DFT results

Calculations on Hf on Ru's site in hcp Ru (P63/mmc) with RPBE (remark: the same calculation in PBEsol missed its lab check) yield a relaxation volume ΔV_rel of 6.7 Å³, a dE_f/dε for biaxial strain in the (001) plane, tension positive of -144 meV/% and a strain derivative of the defect formation energy under uniaxial tension along [100] of -54 meV/%. Calculations on PdHfGe (P21/m) (relaxed using the r2SCAN functional, b the shortest axis and c the longest) with PBEsol + Boltzmann transport with a constant mean free path (remark: the same calculation in r2SCAN missed its lab check; so anisotropic that a polycrystal's value can lie far from the mean) yield an ordinary Hall coefficient R0 in the weak-field limit at 295 K, averaged over directions (negative for electron-like carriers) of 8.15 ×10⁻¹⁰ m³/C. With r²SCAN+rVV10, we obtain for the reaction SiHCl(g) → SiHCl* (addition to dangling bonds; the Si atom bridges the two sites) at the two atoms of one dimer (bare Si and bare Si) on unpassivated, adsorbate-free Si(001) surface, 2×1 (surface supercell of 2.36 nm²) a zero-point energy correction to the reaction energy from the separated reactants to the product of 0.11 eV. With ωB97M-V//r²SCAN+rVV10, we obtain for the etch step *Ni + *OH + HCl(g) → *Ni-Cl + H2O(g) (HCl turning OH into H2O; once the site has reacted with 1 HCl) on bare NiO(100) (1.38 nm² cell) (remark: not checked against measurements; no Hubbard U; other bonds change too) an overall reaction energy at the most favorable site found, separated reactants to separated products of 0.12 eV. With HSE06-D3(BJ)//r²SCAN+rVV10, we obtain for the etch step (*O)3Si(OH) + HF(g) → (*O)2SiF(OH) + *OH (HF breaking the Si-O back bond, with a neighbouring group of the surface as the proton's relay) on amorphous SiO2 (4.1 OH/nm²) (initial first coordination shell of one Si: four O neighbors at 1.59, 1.61, 1.64, 1.65 Å, in-plane cell area 1.45 nm²) (remark: not checked against measurements; one patch of a glass that a learned potential made; one site of one small amorphous model; the surface is metastable, as it has a lower form) an adsorption energy E_ads prior to reaction, with negative values for exothermic adsorption of -0.74 eV, a reaction energy with the separated reactants as the zero of energy of -1.23 eV and a reaction energy relative to the separated reactants, at the most favorable site found of -1.36 eV. With RPBE//rev-vdW-DF2, we obtain for the loss of one H atom from adsorbed CH2CHCH to the Cu(111) surface, leaving CH2CCH* and H* an ETS − EIS, with the adsorbed reactant as initial state of 1.27 eV. With optB88-vdW//rev-vdW-DF2, we obtain for CH3CH2CH2CH3 adsorbed on Si-terminated ZrSi2(021) (axes c < a < b) (remark: the same calculation in rev-vdW-DF2 missed its lab check on binding energies) a free energy of adsorption with harmonic vibrational contributions at 200 °C and 10 Pa of 0.65 eV, a free energy of adsorption with harmonic vibrational contributions at 300 °C and 10 Pa of 0.87 eV and a free energy of adsorption with harmonic vibrational contributions at 400 °C and 10 Pa of 1.09 eV. Calculations on the reaction Mo(NtBu)2(NMe2)2 → Mo(NtBu)2(NMe2)* + NMe2* (Mo(NtBu)2(NMe2)2 = bis(tert-butylimido)bis(dimethylamido)molybdenum) at a full inhibitor layer of ethanol (bound by EtOH → C2H5O* + ½ H2; 5.9 per nm²), less one molecule per cell, on bare (110) face of molybdenum (1.54 nm² surface unit cell, gas-phase pressure of 10 Pa) with transition-state theory on rev-vdW-DF2//r²SCAN+rVV10 (remark: not checked against measurements; a lower path may exist; from a constrained structure, not a true saddle; the inhibitors move aside, over an unknown barrier; the reference layer relaxed to a lower form; with estimated vibrations) yield an Arrhenius activation energy of the reaction from the adsorbed state at 250 °C of 2.37 eV, a lg(k/s⁻¹) for the reaction starting from the adsorbed state, 250 °C of -14.3 and a base-10 logarithm of the per-site forward rate in s⁻¹ at 250 °C, assuming no reverse reaction of -24.8. With r²SCAN+rVV10, we obtain for a shorted capacitor of wurtzite ZnO (0001) between Rh(111) electrodes (8 cation planes thick, fcc Rh strained to fit the film, abrupt single-domain model) (remark: this method missed its lab check; carriers spilled into the film in r2SCAN+rVV10, so barriers and fields reflect a pinned band edge, not the interface; includes any change in the interface's bonding) an n-type SBH difference between polarization states (away from minus toward the electrode) of -0.70 eV, an electron barrier change ΔΦn upon switching, scaled to the thick-film limit (polarization away from the electrode minus toward it) of -0.67 eV and a screening length λ_eff of -0.035 Å. Calculations on the gas-phase dissociative ionization e⁻ + dmap → (CH3)2NCH2CHO⁺ + CH3 + 2 e⁻ (parent molecule: 1-dimethylamino-2-propoxyl radical) with B2GP-PLYP-D3(BJ)//ωB97X-D3(BJ) (remark: not checked against measurements) yield a thermodynamic threshold energy at 0 K of 8.11 eV. With DFT-HSE06, we obtain for hafnium-site iron in ordered Hf0.5Zr0.5O2 (Cmmm) (each chemical potential set to the energy per atom of the pure element) (remark: a hybrid suits this metal reservoir poorly; not checked against measurements) a formation energy in the -2 charge state with the Fermi level at the valence band maximum of 12.00 eV. With r²SCAN+rVV10 on rev-vdW-DF2 geometries, we obtain for an ordered monolayer of the alkyne C14H26 (Ge-H* + R-C≡CH → Ge-CH=CHR*, R = dodecyl) on H-passivated Ge(100)-2×1 surface with H–Ge–Ge–H dimers (grafting density 3.13 molecules/nm², 1 per simulation cell) (remark: not checked against measurements) an energy change per molecule on reaction of the gas with the uncoated surface (negative if energy is released) of -2.98 eV.